Simulation summary

According to DFT-r2SCAN, CaC2O2N2 (R3c) (temperature: 300 K) has a lattice thermal conductivity of 0.87 W/(m K), an isotopically pure lattice thermal conductivity of 0.89 W/(m K), a lattice thermal conductivity in 100 nm grains of 0.87 W/(m K), a lattice thermal diffusivity of 0.42 mm²/s, an isochoric heat capacity of 2.06 MJ/(m³ K) and a heat capacity weighted anharmonic linewidth percent of frequency of 7.7.
According to r2SCAN with spin–orbit coupling, electrons in HP2-SiS2 (P21/c) has a highest power factor over relaxation time (300 K) of 6.7 ×10¹⁰ W/(m K² s), a highest power factor over relaxation time (600 K) of 15 ×10¹⁰ W/(m K² s) and a highest power factor over relaxation time (900 K) of 22 ×10¹⁰ W/(m K² s).
According to r2SCAN with spin–orbit coupling, holes in Mg3HgSe4 (Pmn2_1) has a highest power factor over relaxation time (300 K) of 7.6 ×10¹⁰ W/(m K² s), a highest power factor over relaxation time (600 K) of 19 ×10¹⁰ W/(m K² s) and a highest power factor over relaxation time (900 K) of 28 ×10¹⁰ W/(m K² s).
At the DFT-r2SCAN level, LuNbO4 (C2/m) shows a highest polar longitudinal frequency of 970 cm-1.
At the r2SCAN+rVV10 level, Pb2HgO2I2 (C2/m) (temperature: 600 K) shows a median free path (heat carriers) of 4.7 nm, a median speed (heat carriers) of 1.3 km/s and a median lifetime (heat carriers) of 3.9 ps.
In experiments on NiCl2 (R-3m), the formation enthalpy is -1.09 eV/atom (298 K). According to r2SCAN+U+rVV10, CdCl2-type NiCl2 has a formation energy of -1.04 eV/atom.
As measured, MgAl2O4 (Fd-3m) has an electronic permittivity of 3 (square of refractive index). As measured, MgAl2O4 (spinel, Fd-3m) has a refractive index of 1.719 (at 589 nm, artificial). According to DFT-HSE06, MgAl2O4 (Cmcm) has an electronic permittivity of 3.08, a refractive index of 1.75, a birefringence of 0.025, a reflectance below the gap of 0.075 and an electronic polarisability of 5.82 Å³ per formula unit.
At the r2SCAN+rVV10 and r2SCAN level, Ga2AlAsSe3 (Cm) (remark: signs depend on the cell's orientation) shows a piezoelectric stress coefficient (e11) of 0.15 C/m², a piezoelectric stress coefficient (e12) of 0.09 C/m², a piezoelectric stress coefficient (e13) of -0.02 C/m², a piezoelectric stress coefficient (e15) of 0.10 C/m², a piezoelectric stress coefficient (e24) of 0.14 C/m² and a piezoelectric stress coefficient (e26) of 0.11 C/m².
According to r2SCAN and r2SCAN+rVV10, TiOF2 (C222_1) has a largest Pockels coefficient of 0.95 pm/V, a largest n3r of 7.27 pm/V and a largest n3r over the permittivity along the field of 0.94 pm/V.
At the DFT-r2SCAN level, Ta2Pt3S8 (Pbam) shows a highest polar longitudinal frequency of 401 cm-1.
As measured, S (orthorhombic, Fddd) has a bulk modulus of 7.7 GPa. At the r2SCAN+rVV10 level, S (P3_221) shows a highest mode slope of 3.1 cm-1/GPa, a highest mode Gruneisen parameter of 0.08, a least Gruneisen parameter of modes from 50 cm-1 of -0.13 and a bulk modulus of 13 GPa.
According to DFT-r2SCAN, Ca3NbO6 (P2_1/c) (remark: has imaginary modes) has a most imaginary phonon frequency of -286 cm-1.
According to DFT-r2SCAN, Ca2ZnO3 (Cmc2_1) (temperature: 300 K) has a lattice thermal conductivity (a) of 7.8 W/(m K), a lattice thermal conductivity (b) of 8.8 W/(m K) and a lattice thermal conductivity (c) of 18 W/(m K).
According to HSE06 with spin–orbit coupling, negative charge carriers (e⁻) in PdSi3P2 (P1) has a highest power factor over relaxation time (with a coefficient of at least 100 microvolt per K, 300 K) of 3.3 ×10¹⁰ W/(m K² s) and a highest power factor over relaxation time (with a coefficient of at least 100 microvolt per K, 600 K) of 12 ×10¹⁰ W/(m K² s).
According to DFT-HSE06, Hg3AsSe4Br (P63mc) has an electronic permittivity of 7.68, a refractive index of 2.77, a birefringence of 0.540, a reflectance below the gap of 0.221 and an electronic polarisability of 40.6 Å³ per formula unit.
At the r2SCAN with spin–orbit coupling level, negative charge carriers (e⁻) in GaAlAsP (R3m) shows a Seebeck coefficient at 300 K (doping 1e+18 per cm³) of -490 μV/K, a Seebeck coefficient at 300 K (doping 1e+19 per cm³) of -295 μV/K, a Seebeck coefficient at 300 K (doping 1e+20 per cm³) of -121 μV/K and a Seebeck coefficient at 300 K (doping 1e+21 per cm³) of -44 μV/K.